PBEsol predicts that a (0001) film of Ru2Co5 (~14 Å thick ({111} of the parent cubic lattice), outermost Ru replaced by Ir) has a DOS within ~0.2 eV of EF of 1.278 states/eV per atom, a spin polarization around the Fermi energy of -41.54 % and a maximum local spin moment of 1.791 Bohr magnetons. r²SCAN predicts that a neutral Rb vacancy (VRb) (8-fold site) in Rb4MnBr6 (R-3c, No. 167) (44-atom host supercell) has an average outward displacement of the defect's nearest neighbors of 0.081 Å and a maximum atomic displacement in the host lattice of 0.260 Å. HSE06 gives Bi substituting for Se in AgInSe2 (R-3m) (1 in 26) (remark: doubtful: it includes the strain energy of another functional's geometry) an energy of substitution of 2.1 eV. HSE06 predicts that HfRuSi (100) (Pnma, No. 62) (6.4 Å thick film) has a DOS within ~0.2 eV of EF of 0.410 states/eV per atom. r²SCAN gives Cr4Fe5 (100) (I4/mmm, No. 139) (8.3 Å thick film) (remark: doubtful: the cells may be in different spin or electronic states, so their differences needn't come from the stated change) a maximum local spin moment of 3.572 Bohr magnetons. r2SCAN+SOC predicts that the (100) surface of LaRuIrB2 (I-4m2) (5.9 Å film) (remark: doubtful) has a DOS within ~0.2 eV of EF of 0.557 states/eV per atom. TM gives a sheet of Hf3Se4Te2 (C2/m, No. 12) (1-layer) an ionization potential (IP) of 5.0 eV. HSE06 predicts that neutral antisite Rh on the Ti sublattice (RhTi) (next to 7 Rh and 1 Ti) in Ti4Rh3 (R-3, No. 148) (Rh-rich limit, 28-atom supercell) (remark: doubtful: it includes the strain energy of another functional's geometry) has an E_f of -1.9 eV. SOGGA11 predicts that Fe replacing Ni (FeNi) in TiRh2Ni (P4/mmm, No. 123) (1 out of 8) (remark: doubtful) has a total spin magnetic moment of the cell of 2.172 Bohr magnetons. LDA (VWN) gives As substituting for O (4-fold site) in orthorhombic CaZrO3 (Pnma) (1 in 24) a calculated max. energy gap near EF of 1.920 eV and a calculated E_LUMO − E_HOMO of 0.393 eV. PBEsol+D3(BJ) predicts that CaBi2O4 (001) (C2/m, No. 12) (18.3 Å thick film) has a calculated lowest direct bandgap of 2.113 eV. MS0 gives neutral antisite Si on the Sb sublattice (Si_Sb) in VSiSb (P4/nmm, No. 129) (24-site supercell, all Δμ = 0 relative to the elemental phases) (remark: doubtful: it includes the strain energy of another functional's geometry) an E_f of 0.6 eV.